DFT results

Within r²SCAN+rVV10, RbSbS3 in P21 is found to have a V/N of 29.3 A^3/atom.
Within DFT-HSE06, BaBi₆V₄O₂₀ in #2 is found to have an elastic modulus E at the HSE06 level of 59 GPa, a G of 25 GPa, a K of 32 GPa, a lowest shear modulus over all planes and directions of 10.5 GPa and a lowest directional Poisson ratio of -0.239.
Within r²SCAN+rVV10, rhombohedral Ir₃Te₈ is found to have a K_0 of 80 GPa.
Ti₄TaRe in #123 was studied in DFT-r2SCAN, where its V/N equals 16.8 A^3/atom.